Simulation summary

Within DFT-HSE06, a neutral S monovacancy (V(S)) (next to 1 Cd and 3 Zn) in Cd2 S3 Te3 Zn4 (No. 156) (48-atom simulation cell) is found to have a theoretical largest energy gap near the Fermi level of 0.453 eV and a theoretical energy separation between the highest filled and lowest empty states of 0.453 eV.